Computed values

* N2H4 adsorbate on Ru(0001) precovered with acetylacetonate (acac) at an areal density of 1.9 nm⁻², 1.59 nm² cell, acac: acetylacetonate: rev-vdW-DF2 (remark: this method missed its lab check on clean surfaces; the clean surface's cell may differ in width) ΔΔE_ads vs. clean surface (positive = weaker binding) -0.54 eV
* H2 on CO/Mo(110) at a precoverage of 7.1 CO/nm², slab area 1.12 × 10⁻¹⁴ cm² per cell: RPBE//rev-vdW-DF2 (remark: the same calculation in rev-vdW-DF2 missed its lab check on clean surfaces; it may split as it lands) ΔΔE_ads vs. clean surface (positive = weaker binding) 0.13 eV